Calculated properties

Task: estimate the RPBE ΔSCF on r²SCAN+rVV10 geometries result for a surface Ag atom (bonded to 9 Ag, and to Mo of the adsorbate; 0.1 Å below the adsorbate-free surface's top heavy atom) beside the adsorbed product of the step MoO2Cl2 → MoO2Cl* + Cl* on bare Ag(111) slab (θ = 0.87 nm⁻²) (remark: its lab check passed, but had no case like this; the product may have lower forms).
Answer: binding energy of the Ag 3d5/2 photoemission line (zero at the Fermi level, calibrated using one measured line) 368.37 eV and EB(Ag 3d5/2) − EB(substrate Ag 3d5/2) 0.06 eV